DFT results

According to GGA-PBEsol, In2YCsI6 (R3) has a directionally averaged hole effective mass (harmonic mean) of 0.594 mₑ, a G_H of 1.71 GPa, a Young's modulus (Voigt–Reuss–Hill average) of 4.87 GPa, an elastic stiffness constant C11 of 13.85 GPa, an elastic stiffness constant C12 of 12.61 GPa and an elastic stiffness constant C13 of 9.34 GPa.